DFT results

ordered MoS₀.₂₅Se₀.₂₅Te₁.₅ [P1]; r²SCAN+rVV10; computed maximum gap around the Fermi energy: 0.461 eV; computed HOMO-LUMO gap: 0.461 eV
HfZr₂S₃Se₃, neutral vacancy on the sulfur sublattice (next to 1 Hf and 2 Zr) in a sheet, simulation box of 27 atoms; PBEsol; computed maximum gap around the Fermi energy: 0.885 eV; computed HOMO-LUMO gap: 0.000 eV
ordered In₀.₂₅Al₀.₇₅P₀.₆₂₅As₀.₃₇₅ [P3m1], neutral vacancy on the phosphorus sublattice (site 3 of 5), simulation box of 48 atoms; HSE06 (remark: doubtful); computed maximum gap around the Fermi energy: 0.311 eV; total spin moment ms of the cell: 1 μB
MgCdSTe [R3m]; PBEsol; computed maximum gap around the Fermi energy: 0.334 eV; computed HOMO-LUMO gap: 0.334 eV
Sc2Te3 [P-1], As substituting for Te (4-fold site), 1 in 18; HSE06; computed maximum gap around the Fermi energy: 0.827 eV; computed HOMO-LUMO gap: 0.000 eV
K₂LiSb [Cmcm]; DD-r²SCANH; computed maximum gap around the Fermi energy: 1.976 eV; computed HOMO-LUMO gap: 1.976 eV
Hf₃PtSe₈ [P3̄m1], neutral platinum-on-selenium antisite (site 4 of 4), simulation box of 48 atoms; HSE06+D3(BJ); computed maximum gap around the Fermi energy: 0.662 eV; computed HOMO-LUMO gap: 0.662 eV
MgBeSi2P4 [I-4]; evGW@r²SCAN; computed maximum gap around the Fermi energy: 2.051 eV; computed HOMO-LUMO gap: 2.051 eV